Computed values

DFT (r2SCAN) run on amorphous Ga2O3, Ga atom (bonded to 4 O; 3.03 Å from the defect) at an O vacancy (charge +2; the missing O was bonded to 3 Ga; nearest metals Ga at 1.9 Å, Ga at 2.4 Å, Ga at 2.7 Å, Ga at 3.0 Å and Ga at 3.2 Å) (remark: not checked against measurements; a learned potential made the glass; without the cell's charged background, about 0.2 eV higher per unit of positive charge; with the core hole its sign may differ) finished: initial-state Ga 1s core-level shift (CLS) from the mean Ga binding energy in the defect-free film = 0.23 eV, initial-state Ga 1s core-level binding energy shift relative to the same atom in the defect-free structure = 0.21 eV